DFT results

- elementary step (CH3)2NNH2* → CH3N(CH2)NH2* + H* on the Ir(111) surface precovered by 2.5 Me-amd nm⁻², 1.61 nm² cell, Me-amd: N,N'-dimethylacetamidinate: harmonic transition-state theory on RPBE//rev-vdW-DF2 (remark: any barrier to entering the layer is left out; may be too fast, as any rise to the separated fragments isn't counted) log₁₀ of the reaction probability per gas-surface collision at 300 °C, without blocking by the layer -19.8